First-principles data

crystal  space group  case  functional  refractive index at 455 nm, if that lies below the direct gap  birefringence at 455 nm, if that lies below the direct gap
AlBO3  P2_1/c, monoclinic  gap: HSE06, wavelength: 455, thickness: 500  r2SCAN with independent particles and HSE06's gap, at 455 nm  1.71  0.024